First-principles data

ZrSnS4 [P-4m2]
functional: r2SCAN
density: 3.933 g/cm³
mean distance to the nearest neighbour: 2.561 Å
lattice constant a: 7.373 Å
lattice constant c: 10.51 Å
mean distance from the Zr site to its 6 nearest neighbours: 2.577 Å